SnPtTe4 (P2/m, monoclinic) was studied in PBE+D3(BJ), where its avg. NN distance at the Te site (3 neighbors) equals 2.859 angstrom.

TaPtTe4 (C2/m, monoclinic) was studied in PBE+D3(BJ), where its avg. NN distance at the Te site (3 neighbors) equals 2.752 angstrom.

VSn2NbTe8 (P2/m, monoclinic) was studied in PBE+D3(BJ), where its avg. NN distance at the Te site (3 neighbors) equals 2.856 angstrom.